Calculated properties

When MnHf2TaN5 in #63 is calculated with r2SCAN, the crystal density is 10.90 g/cm^3, the energy relative to competing phases is 129 meV/atom, the cohesive energy is 6.64 eV per atom and the total DOS at the Fermi energy is 0.28 per eV per atom.

When CoGeS4 in #10 is calculated with r2SCAN+rVV10, the crystal density is 4.18 g/cm^3, the energy relative to competing phases is 137 meV/atom and the cohesive energy is 3.87 eV per atom.